DFT results

We ran r2SCAN meta-GGA on F7 Tl3 Zr1 in #160 and found that its electron mass (in the ab plane) is 0.67 m_e and its electron mass (along c) is 1.1 m_e.

When Cl6 Fr1 Os1 in #15 is calculated with r2SCAN+rVV10, the electron mass (along a) is 2.4 m_e, the electron mass (along b) is 7.8 m_e and the electron mass (normal to the ab plane) is 48 m_e.

When As1 Mg1 P1 Si1 in #9 is calculated with r2SCAN meta-GGA, the electron mass (at 2° from a) is 0.35 m_e, the electron mass (along b) is 0.35 m_e and the electron mass (at 2° from the normal to the ab plane) is 0.40 m_e.

We ran r2SCAN+U+rVV10 on Br6 Cl1 S1 Ti3 in #156 and found that its electron mass (in the ab plane) is 4.9 m_e.

When K4 O4 Th1 in #12 is calculated with r2SCAN meta-GGA, the electron mass (along b) is 0.75 m_e, the electron mass (at 8° from the normal to the bc plane) is 0.83 m_e and the electron mass (at 8° from c) is 0.89 m_e.

When Cr1 S3 Th1 in #62 is calculated with r2SCAN meta-GGA, the electron mass (along b) is 1.2 m_e and the electron mass (along c) is 1.7 m_e.

When Br1 Po1 Rh1 in #12 is calculated with r2SCAN+rVV10, the electron mass (along b) is 0.30 m_e, the electron mass (at 16° from the normal to the ab plane) is 0.37 m_e and the electron mass (at 16° from a) is 0.57 m_e.

We ran r2SCAN meta-GGA on Cs2Ac2Ti3O10 in I4/mmm and found that its electron mass (in the ab plane) is 0.48 m_e.

We ran r2SCAN+rVV10 on Br3 Sb1 Zn3 in #6 and found that its electron mass (along b) is 0.24 m_e, its electron mass (at 3° from a) is 0.25 m_e and its electron mass (at 3° from the normal to the ab plane) is 0.32 m_e.

We ran r2SCAN+rVV10 on C₁₆H₁₇IO₃ in #2 and found that its electron mass (at 17° from the normal to the ab plane) is 3.8 m_e, its electron mass (at 16° from a) is 6.3 m_e and its electron mass (at 3° from the normal to the ac plane) is 15 m_e.

We ran r2SCAN+rVV10 on C₅H₅NO₃SZn in #14 and found that its electron mass (along a) is 1.3 m_e, its electron mass (along b) is 9.7 m_e and its electron mass (normal to the ab plane) is 23 m_e.

We ran r2SCAN meta-GGA on Cu1 F2 O2 Sr2 in #139 and found that its electron mass (in the ab plane) is 0.71 m_e.

When Bi1 Br6 Cs1 Na2 in #146 is calculated with r2SCAN+rVV10, the electron mass (in the ab plane) is 2.4 m_e and the electron mass (along c) is 14 m_e.

When Hg1 I1 In1 Te1 in #156 is calculated with r2SCAN+rVV10, the electron mass (in the ab plane) is 0.16 m_e and the electron mass (along c) is 0.15 m_e.

When Al5 S21 Y9 in #146 is calculated with r2SCAN meta-GGA, the electron mass (in the ab plane) is 4.0 m_e and the electron mass (along c) is 0.93 m_e.

When Ca1 Mg1 Na2 Sb2 in #26 is calculated with r2SCAN+rVV10, the electron mass (along b) is 0.41 m_e, the electron mass (along a) is 0.72 m_e and the electron mass (along c) is 2.0 m_e.